Calculated properties

Within GGA-PBEsol, CuZn3Sn2 (Pmm2) ((100)-plane biaxial strain: +0.5%) is found to have an a-axis lattice constant of 2.894 Å, a unit-cell parameter b of 6.286 Å, a cell length c of 6.188 Å, a mass per unit volume of 7.332 g/cc, a nearest-neighbor distance averaged over all atoms of 2.582 Å and a shortest bond length from Cu to its first coordination sphere of 2.434 Å.
ordered Sn0.375Si0.625 (C2/c) was studied in PW91 (remark: doubtful: it includes the strain energy of another functional's geometry), where its ΔHf equals 0.11 eV/atom.